Computed values

When the Ag_Cu defect in monoclinic CuMg5O6 (space group C2/m, No. 12) (1 out of 4) is calculated with HISS (remark: doubtful: a missing or small moment may come from starting with too little spin, or none), the total magnetic moment per cell is 2 μ_B. We ran SOGGA on the P_Cu defect in 2H-CuO2Y (1 out of 8) and found that its total magnetic moment per cell is 2.001 μ_B and its max. atomic spin moment m_s is 0.562 μ_B. We ran BLYP on the Co_Pt defect (site 3 of 3) in tetragonal PtS (space group P42/m, No. 84) (doped with 12.5% cobalt) and found that its total magnetic moment per cell is 0.993 μ_B and its max. atomic spin moment m_s is 1.026 μ_B. When the Gd_Ta defect in 2H-Se2Ta (1 out of 8) is calculated with HISS, the total magnetic moment per cell is 5.005 μ_B and the max. atomic spin moment m_s is 7.042 μ_B. We ran GGA-PBEsol on a neutral Cl vacancy in a sheet of Ag2HfCl6 (36-atom cell) and found that its total magnetic moment per cell is 1 μ_B and its max. atomic spin moment m_s is 0.120 μ_B. We ran r²SCAN on the neutral V_Ga defect (site 2 of 3) in tetragonal Ga4MnNi3Y2 (space group P-4m2, No. 115) (supercell of 30 atoms) (remark: doubtful) and found that its total magnetic moment per cell is 10.53 μ_B. We ran GGA-PBEsol on the Ni_Hg defect in beta-HgS (1 out of 16) and found that its total magnetic moment per cell is 2.032 μ_B and its max. atomic spin moment m_s is 1.054 μ_B. We ran HISS on a neutral O vacancy (next to 2 V) in Sr3HfV2O9 (space group P-3m1) (30-atom cell) and found that its total magnetic moment per cell is 6 μ_B and its max. atomic spin moment m_s is 1.526 μ_B. We ran GGA-PBEsol on the Cd_In defect in rhombohedral ordered In0.5Ga0.5P (space group R-3m, No. 166) (1 out of 8) (remark: doubtful: the moment doesn't fit the electron count, so bands are partly filled on this k-mesh) and found that its total magnetic moment per cell is 0.554 μ_B and its max. atomic spin moment m_s is 0.047 μ_B. We ran r²SCAN on Zn substituting for Al in ScIn2AlN4 (space group P3m1) (1 in 4) (remark: doubtful: the moment doesn't fit the electron count, so bands are partly filled on this k-mesh) and found that its total magnetic moment per cell is 0.748 μ_B and its max. atomic spin moment m_s is 0.169 μ_B. We ran AM05 on the Bi_Fe defect in tetragonal FeIn2Se4 (space group I-4, No. 82) (1 out of 5) and found that its total magnetic moment per cell is 15 μ_B and its max. atomic spin moment m_s is 3.361 μ_B. When the Lu_Mo defect in scheelite-type CaMoO4 (doped with 25% lutetium) is calculated with GGA-PBEsol, the total magnetic moment per cell is 3 μ_B and the max. atomic spin moment m_s is 0.488 μ_B.